Relaxed structures from a DFT study of Mn on Ga's site at the threading edge (a-type) dislocation in GaN (P63mc)

They can include metastable forms and reference structures, such as a clean host or a free molecule. Learned potentials proposed many of the starting structures, and made any amorphous part.

The defect in the dipole's cell (Ga339MnN340, charge +1, net moment 3 μB), relaxed in r2SCAN:
680
Lattice="27.1075 0 -0.0001 1.6682 27.6389 -0.0003 0 0 10.3674" pbc="T T T"
Ga 19.432 0.182 0.003
Ga 22.787 0.19 0.005
Ga 16.04 0.344 0.002
Ga 26.207 0.356 0.006
Ga 2.506 0.532 0.003
Ga 12.644 0.543 0.001
Ga 5.903 0.692 0.001
Ga 9.262 0.701 0
Ga 21.122 2.893 -0.001
Ga 24.445 2.938 -0.001
Ga 0.715 3.085 -0.001
Ga 7.592 3.464 -0.001
Ga 22.738 16.599 0.005
Ga 19.755 16.803 -0.001
Ga 25.668 16.846 0.005
Ga 1.536 17.146 0.003
Ga 4.573 17.328 0
Ga 21.377 19.512 0.004
Ga 18.478 19.8 0
Ga 26.967 19.862 0.027
Ga 2.932 20.035 0.004
Ga 15.435 19.984 0
Ga 6.062 20.144 0
Ga 12.338 20.111 -0.001
Ga 9.206 20.168 -0.001
Ga 28.213 22.685 0.011
Ga 4.357 22.83 0.002
Ga 7.605 22.903 0
Ga 10.842 22.894 -0.001
Ga 22.76 25.036 0.021
Ga 19.292 25.214 0.007
Ga 26.28 25.276 0.019
Ga 2.565 25.436 0.005
Ga 15.893 25.421 0.002
Ga 5.922 25.58 0.001
Ga 9.239 25.633 0
Ga 12.549 25.576 0
Ga 25.097 22.61 0.132
N 24.117 19.474 1.642
N 21.163 8.379 1.946
N 24.299 8.399 1.945
N 18.039 8.451 1.945
N 27.413 8.517 1.944
N 14.952 8.601 1.943
N 3.344 8.736 1.936
N 11.941 8.816 1.931
N 6.172 9.144 1.889
N 9.127 9.2 1.881
N 19.654 11.201 1.938
N 22.715 11.158 1.937
N 25.77 11.242 1.937
N 16.627 11.357 1.939
N 1.666 11.458 1.936
N 13.636 11.564 1.935
N 4.598 11.773 1.922
N 10.702 11.837 1.918
N 7.643 11.926 1.914
N 21.199 13.939 1.928
N 24.228 13.955 1.927
N 18.202 14.108 1.936
N 27.213 14.179 1.934
N 15.221 14.324 1.937
N 3.069 14.459 1.934
N 12.242 14.539 1.932
N 6.108 14.627 1.93
N 9.191 14.651 1.929
N 22.721 16.641 1.911
N 19.761 16.829 1.929
N 25.676 16.865 1.931
N 16.799 17.083 1.94
N 1.526 17.17 1.941
N 4.564 17.343 1.939
N 13.796 17.271 1.939
N 7.65 17.415 1.938
N 10.741 17.389 1.938
N 21.35 19.508 1.918
N 18.456 19.821 1.939
N 26.999 19.871 1.949
N 2.946 20.044 1.944
N 15.424 19.999 1.942
N 6.066 20.147 1.945
N 12.335 20.118 1.944
N 9.206 20.17 1.945
N 20.576 22.438 1.944
N 19.436 0.15 1.973
N 22.784 0.154 1.973
N 16.042 0.313 1.966
N 26.2 0.315 1.967
N 2.501 0.496 1.966
N 12.646 0.513 1.965
N 5.9 0.669 1.969
N 9.26 0.68 1.97
N 17.811 2.925 1.963
N 21.122 2.871 1.962
N 24.442 2.91 1.963
N 0.713 3.051 1.963
N 14.451 3.079 1.962
N 4.129 3.245 1.967
N 11.045 3.282 1.966
N 7.59 3.454 1.98
N 19.514 5.628 1.955
N 22.766 5.612 1.956
N 16.252 5.721 1.957
N 26.041 5.677 1.957
N 2.261 5.832 1.961
N 12.94 5.891 1.959
N 5.677 6.102 1.972
N 9.526 6.169 1.97
N 24.956 22.463 1.961
N 17.304 22.646 1.951
N 28.202 22.658 1.96
N 4.358 22.816 1.956
N 14.07 22.798 1.953
N 7.604 22.893 1.954
N 10.839 22.886 1.954
N 22.758 24.988 1.993
N 19.287 25.189 1.974
N 26.259 25.22 1.977
N 2.558 25.401 1.965
N 15.891 25.397 1.963
N 5.919 25.556 1.962
N 9.237 25.614 1.962
N 12.548 25.556 1.962
Ga 22.77 18.423 2.534
Ga 25.629 18.695 2.531
Ga 19.457 2.012 2.592
Ga 22.784 2.013 2.593
Ga 16.096 2.158 2.592
Ga 26.161 2.153 2.594
Ga 2.459 2.334 2.596
Ga 12.705 2.355 2.594
Ga 5.889 2.525 2.598
Ga 9.29 2.54 2.597
Ga 21.135 4.717 2.591
Ga 17.861 4.772 2.59
Ga 24.416 4.754 2.591
Ga 0.633 4.885 2.592
Ga 14.552 4.918 2.589
Ga 4.023 5.077 2.597
Ga 11.168 5.121 2.593
Ga 7.578 5.315 2.634
Ga 19.578 7.469 2.591
Ga 22.737 7.451 2.591
Ga 25.896 7.513 2.592
Ga 16.441 7.561 2.59
Ga 1.913 7.653 2.593
Ga 13.35 7.713 2.59
Ga 4.943 7.865 2.593
Ga 10.353 7.923 2.588
Ga 21.172 10.21 2.59
Ga 24.267 10.23 2.591
Ga 18.093 10.287 2.59
Ga 27.338 10.349 2.591
Ga 15.06 10.443 2.588
Ga 3.24 10.572 2.587
Ga 12.07 10.653 2.584
Ga 6.158 10.938 2.585
Ga 9.155 10.982 2.582
Ga 19.654 13.022 2.589
Ga 22.718 12.973 2.588
Ga 25.782 13.062 2.588
Ga 16.645 13.194 2.588
Ga 1.673 13.29 2.587
Ga 13.661 13.404 2.585
Ga 4.634 13.583 2.588
Ga 10.689 13.643 2.586
Ga 7.657 13.721 2.587
Ga 21.189 15.738 2.588
Ga 24.259 15.751 2.589
Ga 18.201 15.932 2.589
Ga 27.244 16.002 2.588
Ga 15.233 16.164 2.587
Ga 3.098 16.283 2.59
Ga 6.127 16.442 2.59
Ga 12.235 16.362 2.588
Ga 9.19 16.467 2.588
Ga 19.796 18.631 2.596
Ga 16.871 18.922 2.59
Ga 1.479 19 2.597
Ga 13.842 19.104 2.589
Ga 4.537 19.17 2.591
Ga 7.644 19.241 2.589
Ga 10.757 19.216 2.589
Ga 18.81 21.633 2.593
Ga 26.6 21.682 2.579
Ga 15.63 21.825 2.587
Ga 2.771 21.87 2.587
Ga 12.427 21.949 2.587
Ga 6.003 21.976 2.589
Ga 9.22 22.002 2.588
Ga 24.573 24.219 2.596
Ga 20.944 24.258 2.603
Ga 17.52 24.471 2.592
Ga 28.015 24.487 2.588
Ga 4.278 24.649 2.59
Ga 14.176 24.632 2.589
Ga 7.591 24.729 2.59
Ga 10.878 24.723 2.59
Ga 22.779 26.886 2.596
Ga 19.364 27.037 2.594
Ga 26.198 27.053 2.593
Ga 2.505 27.236 2.594
Ga 15.963 27.234 2.593
Ga 5.901 27.399 2.593
Ga 12.587 27.401 2.592
Ga 9.249 27.461 2.593
Ga 7.666 8.436 2.713
Ga 21.74 21.175 2.718
N 22.755 18.399 4.449
N 21.136 4.731 4.549
N 17.865 4.786 4.548
N 24.415 4.772 4.549
N 0.628 4.909 4.55
N 14.561 4.935 4.548
N 19.582 7.469 4.538
N 22.737 7.454 4.538
N 25.89 7.516 4.536
N 1.897 7.647 4.531
N 16.452 7.555 4.535
N 13.375 7.699 4.528
N 4.913 7.843 4.522
N 10.394 7.893 4.516
N 7.674 8.144 4.508
N 21.172 10.205 4.532
N 24.271 10.225 4.532
N 18.09 10.274 4.531
N 27.346 10.338 4.53
N 15.057 10.424 4.53
N 3.25 10.556 4.526
N 12.066 10.634 4.523
N 6.176 10.893 4.504
N 9.143 10.942 4.498
N 19.648 13.01 4.526
N 22.722 12.968 4.525
N 25.795 13.053 4.525
N 16.634 13.174 4.528
N 1.688 13.277 4.527
N 13.649 13.382 4.527
N 4.651 13.56 4.52
N 10.676 13.621 4.518
N 7.659 13.7 4.514
N 21.185 15.726 4.514
N 24.27 15.746 4.516
N 18.196 15.915 4.526
N 27.249 15.999 4.527
N 15.226 16.144 4.531
N 3.108 16.266 4.529
N 12.227 16.345 4.528
N 6.132 16.428 4.527
N 9.187 16.453 4.526
N 19.814 18.621 4.519
N 25.622 18.717 4.474
N 16.882 18.905 4.535
N 1.473 18.988 4.539
N 13.845 19.091 4.536
N 4.535 19.161 4.536
N 7.643 19.234 4.535
N 10.756 19.208 4.535
N 26.626 21.673 4.544
N 15.652 21.824 4.549
N 2.767 21.871 4.549
N 6 21.981 4.546
N 9.22 22.006 4.545
N 12.434 21.951 4.546
N 19.457 2.031 4.558
N 22.788 2.035 4.558
N 16.097 2.182 4.555
N 26.162 2.184 4.555
N 2.459 2.367 4.558
N 12.707 2.382 4.558
N 5.891 2.548 4.567
N 9.289 2.56 4.567
N 4.019 5.106 4.559
N 11.174 5.144 4.557
N 7.585 5.326 4.591
N 22.015 21.215 4.554
N 18.881 21.63 4.557
N 20.958 24.263 4.576
N 24.569 24.289 4.561
N 17.533 24.484 4.559
N 28.015 24.513 4.559
N 14.182 24.646 4.554
N 4.275 24.669 4.554
N 7.591 24.745 4.552
N 10.88 24.737 4.552
N 22.779 26.905 4.571
N 19.367 27.06 4.562
N 26.198 27.093 4.559
N 2.506 27.269 4.557
N 15.966 27.26 4.557
N 5.903 27.425 4.558
N 12.587 27.423 4.558
N 9.25 27.481 4.558
Ga 19.432 0.183 5.186
Ga 22.787 0.19 5.189
Ga 16.038 0.347 5.186
Ga 26.208 0.357 5.189
Ga 2.507 0.533 5.186
Ga 12.644 0.544 5.184
Ga 5.903 0.693 5.185
Ga 9.261 0.702 5.184
Ga 17.809 2.95 5.181
Ga 21.122 2.894 5.183
Ga 24.446 2.939 5.183
Ga 0.715 3.085 5.183
Ga 14.451 3.107 5.18
Ga 4.131 3.28 5.183
Ga 11.045 3.316 5.18
Ga 7.592 3.465 5.183
Ga 19.516 5.637 5.179
Ga 22.766 5.623 5.179
Ga 16.256 5.73 5.175
Ga 26.039 5.691 5.178
Ga 2.257 5.847 5.174
Ga 12.946 5.901 5.169
Ga 5.681 6.126 5.17
Ga 9.521 6.201 5.165
Ga 18.039 8.441 5.18
Ga 21.162 8.373 5.18
Ga 24.298 8.394 5.181
Ga 27.412 8.505 5.181
Ga 14.957 8.584 5.179
Ga 3.34 8.716 5.18
Ga 11.952 8.793 5.176
Ga 6.21 9.087 5.16
Ga 9.104 9.145 5.154
Ga 22.716 11.143 5.181
Ga 19.647 11.183 5.181
Ga 25.781 11.226 5.181
Ga 16.617 11.334 5.179
Ga 1.68 11.437 5.179
Ga 13.627 11.538 5.176
Ga 4.624 11.743 5.174
Ga 10.686 11.807 5.172
Ga 7.648 11.9 5.171
Ga 21.192 13.915 5.182
Ga 24.24 13.935 5.182
Ga 18.186 14.082 5.18
Ga 27.232 14.158 5.182
Ga 15.205 14.297 5.178
Ga 3.094 14.434 5.18
Ga 12.226 14.515 5.178
Ga 6.121 14.609 5.178
Ga 9.188 14.634 5.177
Ga 22.718 16.621 5.163
Ga 19.747 16.806 5.183
Ga 25.686 16.861 5.173
Ga 1.548 17.149 5.187
Ga 16.785 17.057 5.181
Ga 4.577 17.329 5.184
Ga 13.784 17.251 5.182
Ga 7.653 17.405 5.181
Ga 10.735 17.376 5.181
Ga 21.365 19.507 5.159
Ga 18.463 19.803 5.187
Ga 26.997 19.859 5.186
Ga 2.952 20.039 5.191
Ga 15.427 19.985 5.184
Ga 6.069 20.145 5.185
Ga 12.335 20.111 5.183
Ga 9.207 20.168 5.183
Ga 20.651 22.425 5.195
Ga 17.327 22.65 5.183
Ga 28.22 22.688 5.197
Ga 4.361 22.833 5.186
Ga 14.076 22.806 5.183
Ga 7.607 22.905 5.184
Ga 10.841 22.895 5.183
Ga 22.758 25.036 5.203
Ga 19.287 25.221 5.192
Ga 26.282 25.279 5.203
Ga 2.566 25.438 5.189
Ga 15.891 25.424 5.186
Ga 5.923 25.582 5.185
Ga 9.239 25.633 5.184
Ga 12.548 25.577 5.184
Ga 24.085 19.39 5.313
Ga 25.115 22.617 5.309
N 2.502 0.497 7.149
N 12.647 0.511 7.149
N 17.811 2.925 7.146
N 21.121 2.872 7.146
N 24.442 2.911 7.147
N 0.714 3.053 7.146
N 14.452 3.078 7.146
N 19.514 5.628 7.139
N 22.766 5.612 7.139
N 16.252 5.721 7.14
N 26.041 5.678 7.141
N 2.262 5.833 7.144
N 12.94 5.891 7.143
N 21.163 8.38 7.129
N 24.299 8.4 7.129
N 18.038 8.45 7.129
N 27.413 8.518 7.128
N 14.952 8.601 7.127
N 3.343 8.738 7.12
N 11.941 8.816 7.115
N 6.171 9.144 7.073
N 9.127 9.2 7.065
N 19.653 11.2 7.122
N 22.715 11.158 7.121
N 25.77 11.245 7.121
N 16.626 11.356 7.123
N 1.664 11.462 7.12
N 13.636 11.563 7.119
N 4.597 11.773 7.105
N 10.702 11.836 7.101
N 7.642 11.926 7.098
N 21.197 13.935 7.113
N 24.228 13.959 7.111
N 18.2 14.104 7.119
N 27.208 14.189 7.119
N 15.22 14.324 7.121
N 3.068 14.46 7.117
N 12.241 14.539 7.115
N 6.107 14.627 7.114
N 9.191 14.651 7.113
N 22.714 16.636 7.085
N 19.754 16.822 7.114
N 25.665 16.907 7.111
N 16.796 17.082 7.124
N 1.526 17.172 7.124
N 4.563 17.343 7.123
N 13.794 17.272 7.123
N 7.649 17.415 7.122
N 10.74 17.389 7.122
N 21.329 19.482 7.081
N 24.055 19.618 7.144
N 18.448 19.82 7.127
N 26.998 19.871 7.123
N 2.948 20.045 7.132
N 15.422 19.999 7.127
N 6.066 20.146 7.13
N 12.334 20.118 7.128
N 9.206 20.17 7.129
N 24.973 22.49 7.132
N 17.322 22.64 7.141
N 28.205 22.66 7.147
N 4.359 22.816 7.14
N 14.075 22.796 7.138
N 7.605 22.893 7.138
N 10.841 22.885 7.138
N 2.56 25.402 7.148
N 15.894 25.394 7.147
N 5.919 25.557 7.146
N 9.238 25.614 7.146
N 12.55 25.556 7.146
N 19.436 0.15 7.156
N 22.785 0.156 7.157
N 16.044 0.31 7.151
N 26.202 0.318 7.151
N 5.9 0.669 7.153
N 9.261 0.68 7.153
N 4.129 3.245 7.151
N 11.046 3.281 7.15
N 7.59 3.454 7.164
N 5.677 6.103 7.156
N 9.526 6.168 7.153
N 20.629 22.409 7.157
N 22.764 24.992 7.175
N 19.295 25.179 7.159
N 26.264 25.23 7.161
Ga 22.746 18.406 7.729
Ga 19.456 2.011 7.776
Ga 22.784 2.014 7.777
Ga 16.097 2.155 7.776
Ga 26.163 2.155 7.778
Ga 2.459 2.334 7.779
Ga 12.706 2.354 7.778
Ga 5.89 2.525 7.782
Ga 9.29 2.539 7.781
Ga 21.134 4.718 7.774
Ga 17.861 4.772 7.773
Ga 24.416 4.755 7.774
Ga 0.634 4.886 7.776
Ga 14.553 4.917 7.773
Ga 4.023 5.078 7.781
Ga 11.168 5.121 7.777
Ga 7.578 5.315 7.817
Ga 19.578 7.469 7.774
Ga 22.737 7.451 7.775
Ga 25.896 7.514 7.775
Ga 16.441 7.56 7.774
Ga 1.913 7.654 7.777
Ga 13.35 7.713 7.774
Ga 4.942 7.866 7.777
Ga 10.353 7.922 7.772
Ga 21.172 10.21 7.774
Ga 24.268 10.231 7.774
Ga 18.093 10.286 7.774
Ga 15.06 10.442 7.772
Ga 27.338 10.351 7.774
Ga 3.239 10.574 7.771
Ga 12.07 10.653 7.767
Ga 6.157 10.938 7.769
Ga 9.154 10.982 7.766
Ga 19.652 13.02 7.772
Ga 22.719 12.974 7.771
Ga 25.78 13.065 7.772
Ga 16.643 13.192 7.771
Ga 1.669 13.297 7.77
Ga 13.661 13.404 7.769
Ga 4.633 13.584 7.772
Ga 10.688 13.643 7.77
Ga 7.656 13.721 7.77
Ga 21.187 15.733 7.767
Ga 24.259 15.761 7.76
Ga 18.197 15.929 7.771
Ga 27.231 16.019 7.767
Ga 15.232 16.164 7.77
Ga 3.095 16.283 7.774
Ga 6.126 16.442 7.773
Ga 12.235 16.362 7.772
Ga 9.189 16.467 7.772
Ga 19.79 18.628 7.769
Ga 25.606 18.743 7.757
Ga 16.867 18.922 7.774
Ga 1.472 19.003 7.773
Ga 13.841 19.104 7.773
Ga 4.536 19.169 7.775
Ga 7.644 19.24 7.773
Ga 10.756 19.216 7.773
Ga 18.845 21.624 7.776
Ga 26.596 21.682 7.753
Ga 15.64 21.823 7.77
Ga 2.771 21.871 7.771
Ga 12.43 21.949 7.771
Ga 6.004 21.976 7.772
Ga 9.22 22.002 7.772
Ga 20.96 24.244 7.787
Ga 24.581 24.23 7.778
Ga 17.526 24.466 7.776
Ga 28.016 24.488 7.771
Ga 4.278 24.649 7.774
Ga 14.178 24.631 7.773
Ga 7.591 24.729 7.774
Ga 10.879 24.723 7.774
Ga 22.779 26.887 7.779
Ga 19.368 27.03 7.778
Ga 26.2 27.059 7.778
Ga 2.506 27.237 7.777
Ga 15.965 27.232 7.776
Ga 5.902 27.399 7.777
Ga 12.588 27.401 7.776
Ga 9.25 27.461 7.776
Ga 7.666 8.436 7.897
Ga 21.88 21.129 7.853
N 19.457 2.03 9.741
N 22.787 2.034 9.742
N 16.098 2.18 9.738
N 26.162 2.184 9.739
N 2.459 2.366 9.742
N 12.707 2.381 9.742
N 21.136 4.73 9.732
N 17.865 4.785 9.732
N 24.415 4.772 9.732
N 0.628 4.909 9.733
N 14.561 4.934 9.732
N 4.019 5.106 9.742
N 11.175 5.144 9.741
N 19.582 7.468 9.721
N 22.736 7.454 9.722
N 25.89 7.515 9.72
N 1.897 7.647 9.715
N 16.452 7.555 9.719
N 13.375 7.699 9.712
N 4.913 7.843 9.706
N 10.394 7.893 9.7
N 7.674 8.144 9.692
N 21.172 10.205 9.715
N 24.271 10.224 9.715
N 18.091 10.275 9.715
N 27.346 10.337 9.714
N 15.058 10.424 9.714
N 3.25 10.556 9.71
N 12.066 10.634 9.707
N 6.176 10.894 9.688
N 9.143 10.942 9.682
N 19.649 13.013 9.71
N 22.721 12.965 9.708
N 25.797 13.049 9.708
N 16.635 13.175 9.712
N 1.687 13.278 9.71
N 13.649 13.383 9.711
N 4.65 13.561 9.704
N 10.676 13.621 9.702
N 7.659 13.701 9.698
N 21.198 15.734 9.697
N 24.271 15.734 9.69
N 18.202 15.917 9.71
N 27.238 16.002 9.707
N 15.229 16.144 9.715
N 3.101 16.268 9.713
N 12.227 16.345 9.712
N 6.129 16.429 9.711
N 9.186 16.453 9.71
N 22.803 18.389 9.683
N 19.848 18.621 9.702
N 25.553 18.698 9.725
N 16.896 18.903 9.719
N 1.433 18.987 9.721
N 13.85 19.091 9.72
N 4.521 19.16 9.721
N 7.638 19.235 9.72
N 10.757 19.208 9.72
N 22.099 21.183 9.733
N 18.905 21.622 9.738
N 26.607 21.665 9.725
N 15.661 21.821 9.732
N 2.76 21.869 9.733
N 12.437 21.95 9.729
N 5.997 21.98 9.73
N 9.22 22.005 9.729
N 24.568 24.286 9.749
N 17.538 24.48 9.742
N 28.011 24.509 9.743
N 14.184 24.645 9.737
N 4.274 24.667 9.738
N 7.591 24.744 9.736
N 10.88 24.736 9.736
N 19.37 27.054 9.745
N 26.198 27.091 9.744
N 2.505 27.267 9.741
N 15.968 27.257 9.741
N 5.903 27.424 9.742
N 12.588 27.422 9.742
N 9.25 27.48 9.742
N 5.891 2.548 9.751
N 9.29 2.56 9.751
N 7.585 5.326 9.775
N 20.971 24.251 9.759
N 22.78 26.905 9.755
Ga 9.521 6.201 10.349
Ga 6.21 9.087 10.344
Ga 9.104 9.145 10.337
Mn 24.033 19.594 10.273
Ga 17.809 2.949 10.365
Ga 14.451 3.107 10.364
Ga 4.131 3.28 10.366
Ga 11.045 3.315 10.364
Ga 19.515 5.637 10.362
Ga 22.765 5.622 10.363
Ga 16.256 5.73 10.359
Ga 26.039 5.691 10.362
Ga 2.257 5.846 10.358
Ga 12.947 5.901 10.353
Ga 5.681 6.126 10.353
Ga 18.039 8.441 10.363
Ga 21.162 8.373 10.364
Ga 24.298 8.393 10.364
Ga 27.412 8.505 10.365
Ga 14.957 8.584 10.362
Ga 3.34 8.717 10.364
Ga 11.952 8.793 10.359
Ga 22.716 11.141 10.365
Ga 19.648 11.185 10.365
Ga 25.781 11.223 10.365
Ga 16.617 11.335 10.363
Ga 1.68 11.437 10.362
Ga 13.627 11.538 10.36
Ga 4.623 11.743 10.358
Ga 10.686 11.807 10.355
Ga 7.648 11.9 10.354
Ga 21.194 13.917 10.365
Ga 24.241 13.927 10.364
Ga 18.187 14.083 10.364
Ga 27.23 14.159 10.362
Ga 15.205 14.297 10.362
Ga 3.092 14.435 10.364
Ga 12.226 14.515 10.362
Ga 6.12 14.609 10.362
Ga 9.187 14.634 10.361
Ga 16.789 17.056 10.366
Ga 13.786 17.251 10.366
Ga 7.652 17.404 10.365
Ga 10.735 17.376 10.365
Ga 20.683 22.405 10.352
Ga 17.339 22.645 10.361
Ga 14.08 22.804 10.365
